Computed values

crystal & space group & functional & length of lattice vector a [Å] & unit cell dimension b [Å] & cell parameter along the c axis [Å] \\
\hline
Br₄Cl₁₉Ru₈Se & #38 & r2SCAN+D3(BJ) & 10.54 & 11.32 & 12.42 \\